Calculated properties

cubic LiAgIn₂ (#216) / DFT-r2SCAN / volume 20.3 Å³/atom
cubic KPtP (#198) / DFT-r2SCAN / density 6.54 g/cm³ / energy above competing phases -84 meV/atom / cohesive energy 4.06 eV/atom / states at Fermi level 0.19 per eV per atom
monoclinic Ga(NH₃)₂F₃ (#12) / optB86b-vdW / volume 8.3 Å³/atom
trigonal NiAuSn₂ (#164) / DFT-r2SCAN / resistivity at 300 K of a square wire 8 nm wide in r2SCAN 20.4 μΩ cm
monoclinic NaAuS₂ (#12) / DFT-r2SCAN / electronic permittivity 6.94 / lowest optical vibration at Γ 100 cm⁻¹ / highest vibration at Γ, with the longitudinal shift 358 cm⁻¹
rhombohedral sodium bisulfide (#160) / DFT-HSE06 / calculated least direct gap 4.51 eV
orthorhombic LiMgF₃ (#62) / DFT-r2SCAN / density 2.99 g/cm³ / energy above competing phases 36 meV/atom / cohesive energy 4.72 eV/atom
orthorhombic KLi₂AlF₆ (#44) / DFT-r2SCAN / electronic permittivity 1.85
beta-tin tetraborate / r²SCAN+rVV10 / density 4.48 g/cm³ / energy above competing phases -21 meV/atom / cohesive energy 6.48 eV/atom; vs measured: density = 4.44 g/cm³ (β, calculated from X-ray cell)
orthorhombic AcTe₂F (#38) / r²SCAN+rVV10 / density 7.37 g/cm³ / energy above competing phases 84 meV/atom / cohesive energy 4.74 eV/atom / states at Fermi level 0.14 per eV per atom
trigonal MgAl₃Te₄I (#164) / r²SCAN+rVV10 / net moment 0.00 μB/atom
NbO2Br (Ama2) / DFT-HSE06 / calculated band gap 2.80 eV